First-principles data

[r2SCAN+U] CuRu3O12 (11-20) surface (R3c) (remark: perhaps lowered by a distortion): surface energy γ = 0.09 J/m^2
[DFT-r2SCAN] Pt2MnAl (I4/mmm), (112) surface: surface energy γ = 1.49 J/m^2
[DFT-PBEsol] UTi (013) surface (Pmma): surface energy γ = 2.32 J/m^2
[DFT-r2SCAN] GeSe2S (10-10) surface (P3_221): surface energy γ = 0.21 J/m^2
[DFT-PBEsol] YNi2Pd4 (Cmmm), (171) surface: surface energy γ = 1.72 J/m^2
[DFT-r2SCAN] Nb11O14(AsO4)9 (120) surface (P-4): surface energy γ = 1.17 J/m^2
[r2SCAN+U] ZnMo2O4 (Fd-3m), (101) surface: surface energy γ = 1.64 J/m^2
[DFT-r2SCAN] Mn3SiB (10-11) surface (P-6m2): surface energy γ = 1.54 J/m^2
[DFT-r2SCAN] Ti2MoFe6 (0001) surface (R-3m): surface energy γ = 2.78 J/m^2
[DFT-r2SCAN] Cu2GeTeSe2 (101) surface (Imm2): surface energy γ = 0.35 J/m^2
[DFT-r2SCAN] Cd6BeNiCr16S32 (20-1) surface (Cm) (remark: may be polar): surface energy γ = 0.92 J/m^2
[DFT-r2SCAN] Rh7IrAl8 (Pm-3m), (110) surface: surface energy γ = 1.99 J/m^2
[DFT-r2SCAN] YSc3O6 (10-1) surface (P2_1/m): surface energy γ = 1.49 J/m^2
[DFT-r2SCAN] Mn2Fe5 (1-11) surface (P-1): surface energy γ = 2.36 J/m^2
[DFT-r2SCAN] Fe3Co4 (112) surface (I4/mmm): surface energy γ = 2.88 J/m^2
[DFT-r2SCAN] BaMn4N3 (110) surface (P4/mmm) (remark: perhaps lowered by a distortion): surface energy γ = 0.38 J/m^2
[DFT-r2SCAN] ZnGaAlAs2S (Imm2), (116) surface: surface energy γ = 0.66 J/m^2
[r2SCAN+rVV10] Ra2Ba4Au3Sb3 (P-3m1), (01-14) surface: surface energy γ = 0.60 J/m^2
[DFT-r2SCAN] Nd2TiVO6 (010) surface (P2_1/c): surface energy γ = 1.44 J/m^2
[DFT-r2SCAN] Cu2MnAl Heusler alloy (211) surface (Fm-3m): surface energy γ = 1.76 J/m^2
[r2SCAN+rVV10] SrI2 (011) surface (Pbca): surface energy γ = 0.33 J/m^2
[DFT-r2SCAN] NiAlSb (F-43m), (111) surface, no spin: surface energy γ = 0.87 J/m^2
[r2SCAN+D4] rhombohedral Sb (R-3m), (02-21) surface (remark: perhaps lowered by a distortion): surface energy γ = 0.38 J/m^2
[DFT-r2SCAN] Sr2ScCrAsO3 (P4/nmm), (102) surface: surface energy γ = 0.91 J/m^2
[DFT-r2SCAN] Ca3Hf2O7 (010) surface (Cmc2_1): surface energy γ = 1.28 J/m^2
[DFT-r2SCAN] K3LiGe4 (101) surface (Pnma): surface energy γ = 0.32 J/m^2
[DFT-PBEsol] V3W2C3 (I4/mmm), (112) surface: surface energy γ = 2.31 J/m^2
[DFT-r2SCAN] Fe5Co3Al20 (011) surface (Amm2): surface energy γ = 1.66 J/m^2
[r2SCAN+rVV10] tetragonal FeS (001) surface: surface energy γ = 0.19 J/m^2
[DFT-r2SCAN] CdPo (11-20) surface (P6_3mc): surface energy γ = 0.18 J/m^2
[r2SCAN+rVV10] V3Tc3MnRu (10-10) surface (R-3m): surface energy γ = 3.46 J/m^2
[DFT-r2SCAN] Zr7N8 (Cmcm), (001) surface: surface energy γ = 1.54 J/m^2